[GGA-PBE] MnFePt2 (space group I-4m2), -1% uniaxial strain along [001]: length of lattice vector a = 3.789 Å, c-axis lattice parameter = 7.936 Å, mass per unit volume = 14.61 g cm⁻³, nearest-neighbor distance averaged over all atoms = 2.679 Å, shortest center-to-vertex distance in the Mn coordination polyhedron = 2.679 Å, longest Mn bond length in the first coordination shell = 2.743 Å
[GGA-PBEsol] sodium manganese dioxide (NaMnO₂) (space group P2/c), -2.4% biaxial strain in the (010) plane: length of lattice vector a = 2.765 Å, b = 6.384 Å, c-axis lattice parameter = 5.406 Å, mass per unit volume = 4.442 g cm⁻³, nearest-neighbor distance averaged over all atoms = 2.007 Å, shortest center-to-vertex distance in the Na coordination polyhedron = 2.326 Å; vs measured: unstrained NaMnO2 (β, Pmmn): density 4.2 g/cm³
[GGA-PBEsol] CoLi₂Mn₃O₈ (space group R3m), -0.5% biaxial strain in the (0001) plane: length of lattice vector a = 5.663 Å, c-axis lattice parameter = 14.15 Å, mass per unit volume = 4.633 g cm⁻³, nearest-neighbor distance averaged over all atoms = 1.882 Å, shortest center-to-vertex distance in the Co coordination polyhedron = 1.869 Å, longest Co bond length in the first coordination shell = 1.943 Å
[GGA-PBEsol] SnGe2Si2 (space group Cm), -3% biaxial strain in the (100) plane: length of lattice vector a = 13.47 Å, b = 3.941 Å, c-axis lattice parameter = 9.660 Å, mass per unit volume = 4.675 g cm⁻³, nearest-neighbor distance averaged over all atoms = 2.399 Å, shortest center-to-vertex distance in the Ge coordination polyhedron = 2.378 Å